Crystal & Case & Method & Remark & Result \\
\hline
baddeleyite (zirconia) & N substitutional on O next to a N substitutional on O, charge +2, spin 1, on the O site with 3 Zr at a mean 2.09 Å and the O site with 3 Zr at a mean 2.09 Å, about C1 symmetry & r2SCAN on HSE06 geometries & the ground state is unsure & net spin on all the N atoms 1.54 electrons; net spin on all the O atoms 0.22 electrons; net spin on all the Zr atoms 0.24 electrons \\
β-silicon nitride & Os substitutional on Si, net charge +1, electron spin 1/2, roughly Cs local symmetry & HSE & - & net spin on all the N atoms 0.39 electrons; net spin on all the Os atoms 0.57 electrons; net spin on all the Si atoms 0.04 electrons \\
sinoite (disilicon dinitride oxide) & vanadium substitutional on Si, -2 charge state, S = 3/2, symmetry close to C1 & HSE & - & net spin on all the N atoms 0.21 electrons; net spin on all the O atoms 0.07 electrons; net spin on all the Si atoms 0.10 electrons; net spin on all the V atoms 2.62 electrons \\